* TiNb2O6 (space group P42/mnm): DFT-HSE06 calculated energy gap 0.63 eV
* NH4In4IBr4 (space group P21/m): r2SCAN+rVV10 D_calc 4.55 g cm⁻³, energy above the convex hull of competing phases 24 meV per atom, atomization energy per atom 2.92 eV/atom
* monoclinic OsFeCa2O6 (space group P21/c, no. 14): r2SCANh net spin moment 0.00 μB per atom
* Cs2CdGeSe4 (space group C2/c): r2SCAN+rVV10 net spin moment 0.00 μB per atom